First-principles data

the homogeneous gas-phase protolytic reaction between TiH3Br and H2 producing TiH4 and HBr was studied in collision-limit rate theory on r2SCAN-D4//ωB97X-D3(BJ) (remark: the same calculation in ωB97M-V missed its lab check on rates; no saddle was found, and the real rate may be far lower), where its log10 of an upper bound on the rate constant in cm³ molecule⁻¹ s⁻¹ (100 °C, high-pressure limit) equals -38.8, its log10 of an upper bound on the rate constant in cm³ molecule⁻¹ s⁻¹ (200 °C, high-pressure limit) equals -32.5, its log10 of an upper bound on the rate constant in cm³ molecule⁻¹ s⁻¹ (300 °C, high-pressure limit) equals -28.4 and its log10 of an upper bound on the rate constant in cm³ molecule⁻¹ s⁻¹ (400 °C, high-pressure limit) equals -25.5.
Within harmonic transition-state theory on RPBE//rev-vdW-DF2, the reaction Rh(EtCp)(cod)* → Rh(cyclo[C(CHCH3)CHCHCHCH])(cod)* + H* on Rh(111) precovered with 10.2 H per nm² (1.57 nm² cell, cod: 1,5-cyclooctadiene) (remark: may be too fast, as any rise to the separated fragments isn't counted; the reactant is unbound in this method, so this means little) is found to have a log10 of the forward rate constant in s⁻¹ (200 °C) of 5.0, a log10 of the forward rate constant in s⁻¹ (300 °C) of 6.3 and a log10 of the forward rate constant in s⁻¹ (400 °C) of 7.3.
Within DD-r2SCAN, a nearest-neighbor Si_Hf–W_Hf pair in monoclinic hafnia in P21/c (μ_tot(q = -2) = 2 μB, μ_tot(q = -3) = 1 μB, q = -2 in a metastable atomic configuration) (remark: the pair isn't bound at some charges; the host also self-traps holes; such values missed their lab check) is found to have a vertical emission energy if radiative (hole capture at charge -3) of 5.09 eV.
Within harmonic transition-state theory on RPBE//rev-vdW-DF2, the reaction MoO2(acac)2* + H* → MoO2(acac)* + Hacac* on Mo(321) precovered with 7.8 H per nm² (1.67 nm² cell, Hacac: acetylacetone (enol), acac: acetylacetonate) (remark: the barrier may be far too high, as the path may not begin at the reactant's lowest pose; DFT didn't follow the whole path; may be too fast, as any rise to the separated fragments isn't counted) is found to have a log10 of the forward rate constant in s⁻¹ (200 °C, per site at unit coverages) of 0.6, a log10 of the forward rate constant in s⁻¹ (300 °C, per site at unit coverages) of 2.9 and a log10 of the forward rate constant in s⁻¹ (400 °C, per site at unit coverages) of 4.5.
Ga vacancy (V_Ga) near the heterojunction of pseudomorphic Al0.25Ga0.75N with GaN(0001) (interface 1 (Ga-polar (0001) GaN vs Al0.25Ga0.75N), 1.6 Å into Al0.25Ga0.75N, 4 N nearest neighbours) was studied in TASK (remark: one site in one model; a broken-symmetry spin state; the same calculation in HSE06 missed its lab check), where its effective correlation energy U (charge 0) equals 0.86 eV.
HCOO adsorbed on Ir(211) precovered with 1.6 hfac per nm² (1.82 nm² cell, hfac: hexafluoroacetylacetonate) was studied in RPBE//rev-vdW-DF2 (remark: the same calculation in rev-vdW-DF2 missed its lab check on clean surfaces), where its formation energy (against H2O(g), CH4(g) and H2(g)) equals 1.31 eV.
Within r2SCAN ΔSCF, a nearest-neighbor Y_Hf–v_O pair in hafnon (hafnium silicate) (charge +1, atom: O with 2 Si at 1.65 to 1.76 Å and 1 Hf at 2.29 Å, 4.2 Å from the defect) (remark: such values missed their lab check) is found to have a core-level O 1s binding-energy shift (relative to the perfect crystal) of 1.60 eV, an initial-state part of the O 1s shift (relative to the perfect crystal) of 1.41 eV and a final-state (screening) part of the O 1s shift (relative to the perfect crystal) of 0.19 eV.
ZB AlN containing 4.17% neodymium (cation basis) (relaxed lattice parameters and positions (zero stress), one Al46Nd2N48 SQS, no configurational averaging) was studied in r2SCAN+rVV10, where its effective coordination number of Al equals 4.0, its mean bond length of Al equals 1.897 Å, its effective coordination number of Nd equals 4.0, its mean bond length of Nd equals 2.248 Å, its effective coordination number of N equals 3.9 and its mean bond length of N equals 1.900 Å.
La on Hf's site (2.8 Å into the monoclinic HfO2(010) from the electrode's outer plane; nearest its centre are La at 0.0 Å, O at 2.3 Å and O at 2.3 Å) in a stack of monoclinic HfO2(010) slab contacted on both sides by TiN(001), with a surplus of 3.7 O atoms nm⁻² was studied in PBEsol on r2SCAN geometries (remark: atoms' shifts narrowly missed their lab check; one small model of the interface), where its initial-state N 1s binding-energy shift caused by the defect (one atom 2.9 Å from the defect's centre) equals 0.17 eV, its initial-state O 1s binding-energy shift caused by the defect (one atom 3.1 Å from the defect's centre) equals 0.11 eV, its initial-state Ti 2p binding-energy shift caused by the defect (one atom 3.2 Å from the defect's centre) equals -0.26 eV, its initial-state Hf 4f binding-energy shift caused by the defect (one atom 3.4 Å from the defect's centre) equals -0.37 eV, its initial-state O 1s binding-energy shift caused by the defect (one atom 3.4 Å from the defect's centre) equals -0.10 eV and its initial-state Ti 2p binding-energy shift caused by the defect (one atom 3.4 Å from the defect's centre) equals -0.02 eV.
The etch step (*O)SiCl3 + HF(g) → *OH + SiCl3F(g) (HF breaking the last Si-O back bond; once the site has reacted with 2 HCl) on α-cristobalite SiO2(101) with 4.9 Cl per nm² (1.63 nm² cell) was studied in HSE06-D3(BJ)//r2SCAN+rVV10, where its lowest unoccupied level of the slab (after the step, with any gaseous product gone, relative to vacuum) equals -1.56 eV.
the reaction AlH(Cp)* → AlH* + (Cp)* on Al/Cu-terminated η2-CuAl(001) (axes b < c < a) was studied in r2SCAN+rVV10//rev-vdW-DF2 (remark: the same calculation in rev-vdW-DF2 missed its lab check), where its activation barrier from the adsorbed reactant equals 0.31 eV.
A nearest-neighbor N_S–Nb_W pair in 2H-tungsten disulfide in P63/mmc (2H polytype, at the measured lattice, charge 0, Cs symmetry, local vibrational mode: the 2nd highest of 5) was studied in r2SCAN, where its share of the mode's kinetic energy (on the defect's N) equals 0.93, its share of the mode's kinetic energy (on a Nb 2.04 Å from the defect's N) equals 0.03 and its angle of the motion from the c axis (for the defect's N) equals 70 degrees.
A Cl atom (in BCl2; bonded to B) of the adsorbed product of the step BCl3 → BCl2* + Cl* on clean Cu(111) (adsorption density 1.14 nm⁻²) was studied in RPBE ΔSCF on r2SCAN+rVV10 geometries (remark: its lab check passed, but had no case like this; the product may have lower forms), where its core-level Cl 2p3/2 binding energy (from the Fermi level, calibrated to one measured line) equals 199.02 eV.
An O atom (bonded to 1 In and 3 Zn; 3.43 Å from the defect) at an O vacancy holding one H (charge +1; as H on metal; the missing O was bonded to 3 In and 1 Zn; nearest metals In at 2.1 Å, Zn at 2.4 Å, In at 2.6 Å, In at 2.7 Å and In at 3.0 Å) in amorphous In-Zn oxide (In:Zn = 2:1) was studied in r2SCAN (remark: such values missed their lab check; a learned potential made the glass; includes a lasting rearrangement of the glass), where its quadrupole coupling C_Q of ¹⁷O equals 1.94 MHz and its field-gradient asymmetry η equals 0.62.
Within r2SCAN, tetragonal (P42/nmc) HfO2 with Gd on 6.25% of the cation sites and compensating vacancies on 1.56% of the O sites (clamped to the polar phase's (001) plane at -2% biaxial strain, in its own lowest orientation, one quasi-random Hf30Gd2O63 cell) (remark: the same calculation in r2SCAN+rVV10 missed its lab check) is found to have an energy relative to the polar Pca21 film of 39.5 meV per formula unit.
the formation of Al(Cp)* and N(CH3)2* from Al(N(CH3)2)(Cp)* over the mixed Al/Ir-terminated (110) facet of IrAl was studied in harmonic transition-state theory on rev-vdW-DF2 (remark: this method missed its lab check on barriers; an adsorbate's ring lies on the surface, and has nearly left its metal; the barrier may be far too high, as the path may not begin at the reactant's lowest pose), where its log10 of the forward rate constant in s⁻¹ (200 °C) equals 0.6, its log10 of the forward rate constant in s⁻¹ (300 °C) equals 2.8 and its log10 of the forward rate constant in s⁻¹ (400 °C) equals 4.5.
The reaction Sc(NH3)* + NH3(g) → Sc(NH3)2* at a top Sc atom (originally bonded to 6 F) on ScF3(100) (6-fold coordinated site) (1.62 nm² slab cell) was studied in rev-vdW-DF2//r2SCAN+rVV10 (remark: not checked against measurements; a state may be metastable), where its reaction energy of the ligand's uptake equals -0.38 eV.
the aqueous conversion of [Sn(C2HO4)(H2O)3]⁺ (roughly square pyramidal, singlet, ligand bound by 2 carboxyl O, protonated at carboxyl O) to [Sn(C2HO4)(H2O)2]⁺ (seesaw, singlet, ligand bound by 2 carboxyl O, protonated at carboxyl O) (balanced by liquid water; ligand, in any protonation state: oxalate) was studied in r2SCAN-D4/SMD//B3LYP-D4 with no outer waters (remark: not checked against measurements), where its standard Gibbs energy change at 25 °C equals -1.9 kJ/mol.
Within PBEsol, a 6-atom zinc nucleus on clean θ-TaN(0001) (Ta-terminated) (most stable horizontal arrangement) is found to have a shortest Zn-Zn distance within the cluster of 2.52 Å, a shortest distance to a surface Ta atom of 2.52 Å, a net Bader charge on the cluster of -1.22 e, a net Hirshfeld spin moment on the cluster of 0.0 μB and an adhesion energy against the free cluster frozen in this shape (positive if bound) of 11.33 eV.
Within optB86b-vdW on r2SCAN geometries, vacancy-mediated palladium diffusion in tungsten carbide in P-6m2 (substituting for C, as a complex with a vacant C site) (remark: not checked against measurements; the host rearranges differently round the pair and the lone vacancy) is found to have a solute-vacancy binding energy (positive if they attract) of 0.77 eV.
Within r2SCAN+rVV10, polar orthorhombic (Pca21) ZrO2 with Se on 3.12% of the anion sites (stress-free, Zr32O62Se2 cell, lowest unconstrained path found for polarization reversal in 32 formula units) is found to have a volume per cation site (at the transition state) of 34.69 Å³ and a theoretical band gap (at the transition state) of 2.38 eV.
Within HSE06 ΔSCF on r2SCAN+rVV10 geometries, a C atom (bonded to H, C and 2 Co) of intact adsorbed dicobalt hexacarbonyl tert-butylacetylene on clean m-ZrO2(-111) (adsorption density 0.75 nm⁻²) (remark: not checked against measurements; at best metastable, as a reacted form is lower; less sure, as electrons probably drifted into a level that the hole pulls down) is found to have a core-level C 1s binding-energy shift (relative to C bonded to H, C and 2 Co in gaseous CCTBA) of -1.42 eV.
A C atom (in CH3; bonded to 3 H, and to 3 Co of the surface) of the adsorbed product of the step InMe3 → InMe2* + Me* on clean Co(0001) (adsorption density 1.19 nm⁻²) was studied in PBEsol ΔSCF on r2SCAN+rVV10 geometries (remark: not checked against measurements; the product may have lower forms), where its core-level C 1s binding-energy shift (relative to C bonded to 3 H and In in gaseous InMe3, after adding the adsorbate-free surface's work function) equals -0.46 eV.
Within ωB97M-V/SMD//B3LYP-D4, the aqueous-phase hydrolysis of the Zr-O linkage by H3O⁺ in the Zr(OH)3-OZr(OH)3 cluster representing ZrO2 (extra explicit H2O: 2, etchant: 1 mol/L, reaction type: hydrolysis) (remark: this method missed its lab check; the metal has fewer neighbors than in many solids, so may react far more easily than its film; the metal may hold too few waters; ωB97M-V's barriers on metals are below measured ones; forms with a further bridge, which can be much lower, were left out) is found to have a gas-phase electronic part of the Gibbs energy barrier at 25 °C of 77.9 kJ/mol, a continuum solvation part of the Gibbs energy barrier at 25 °C of -30.8 kJ/mol, a zero-point part of the Gibbs energy barrier at 25 °C of -1.1 kJ/mol, a thermal enthalpy part of the Gibbs energy barrier at 25 °C of -1.7 kJ/mol and an entropic (-TΔS) part of the Gibbs energy barrier at 25 °C of 2.3 kJ/mol.
Within r2SCAN+rVV10//rev-vdW-DF2, SiI2N(C(CH3)(NCH(CH3)2))(CH(CH3)2) adsorbed on Ni/Si-terminated NiSi(010) (axes b < a < c) (remark: the same calculation in rev-vdW-DF2 missed its lab check; some starts fell apart, so it may be short-lived) is found to have a formation energy (against CH4(g), NH3(g), SiH4(g), HI(g) and H2(g)) of 2.96 eV.
the second transition state in the aqueous oxidation of the Si-H bond of Si-H on the dimer of a nine-atom cage cut from Si(100) and capped with H (a cluster model of silicon) by H2O2 with F⁻ (3 further explicit waters, etchant at 1 mol/L, its parts already together, multistep oxidation; at this point: H-O forms, Si-H breaks, O-O breaks and H transfer) was studied in B3LYP-D4/C-PCM, where its Si-H distance (bond to the leaving group) equals 1.564 Å and its magnitude of the imaginary frequency equals 686 cm-1.
Within r2SCAN ΔSCF on r2SCAN+rVV10 geometries, an O atom (bonded to C and Si, and to Ti of the surface; O-C 1.41 Å, O-Si 1.83 Å, O-surface Ti 2.07 Å; one of 2 alike) of intact adsorbed Si(nPr)(OMe)3 on clean TiN(100) surface (adsorption density 0.56 nm⁻²) (remark: its lab check passed, but had no case like this; the hole is probably overscreened in this small cell) is found to have a core-level O 1s binding energy (from the Fermi level, calibrated to one measured line) of 532.77 eV.
The point defect Ir_Al in Al2SbAs in P-4m2 (chemically ordered alloy) was studied in r2SCAN+rVV10 with HSE06 band edges (remark: such peaks were too low in GaN), where its emission peak if radiative (electron capture at charge +1) equals 0.72 eV.
Within ωB97M-V/C-PCM//B3LYP-D4, the F⁻/NH4⁺ etching of the Si-H bond of the Si(GeH3)3-H cluster (model for SiGe) in water (extra explicit H2O: 3, etchant: 1 mol/L, preassociated, mechanism: associative) (remark: this method missed its lab check; the change with temperature is unreliable) is found to have a log10 of the Eyring rate per bond in s⁻¹ (80 °C, 1 mol/L of preassociated etchant) of -4.4.
Within r2SCAN+rVV10 with PBEsol's Born charges and ε∞, PbTiO3 with the perovskite structure ((111) film at -2% biaxial strain, space group P1, pseudocubic axes a ≤ b ≤ c, single domain at 0 K and fixed strain) (remark: this method missed its lab check; functionals give different space groups; the cell is polar, so this may be a frozen ferroelectric's response; one mode may be slightly unstable) is found to have a lowest principal static permittivity of 37.5, a middle principal static permittivity of 232 and a highest principal static permittivity of 264.
the hydrolytic cleavage by H3O⁺(aq) of the Si–O bond in Si(NH2)(OH)2-OSiH3 (a molecular model of SiO_xN_y) (explicit solvation by 3 further H2O, 1 mol dm⁻³ etchant, by an associative mechanism) was studied in PBE0-D3(BJ)/SMD//B3LYP-D4 (remark: this method missed its lab check), where its Gibbs energy of the third transition state relative to the separated reactants (H transfer, 25 °C) equals 8.0 kJ/mol.
Within r2SCAN+rVV10, the ligand transfer F* + TiCl4 → Cl* + TiFCl3, which hands Cl to a top Y atom (originally bonded to 8 F) on (010) surface of YF3 (1.66 nm² slab cell) (remark: this method missed its lab check on barriers; a higher saddle may lie on the way; a lower path may exist; a more strongly bound state lies off this path; the saddle may be that of another motion) is found to have an overall barrier (largest rise from any state to a later one, desorption included) of 1.11 eV.